First-principles data

[HISS] GaHfNi2 (Immm, orthorhombic): electronic density of states near the Fermi level (within about 0.4 eV) = 0.426 states/eV per atom
[GGA-PBEsol] H3Na2Rb (Immm, orthorhombic): S-wave velocity of the polycrystalline material = 2.476 km/s, θD^el = 310.9 K